Calculated properties

Within r²SCAN, tetragonal LiAlSiO4 (I-4, #82) is found to have a magnetic moment of 0.00 μ_B/atom.
tetragonal cesium mercury fluoride (Cs2HgF4) (I4/mmm, #139) was studied in r²SCAN, where its ρ_calc equals 5.75 g/cm³, its formation energy with respect to competing phases equals -20 meV atom⁻¹ and its cohesion energy equals 3.17 eV/atom.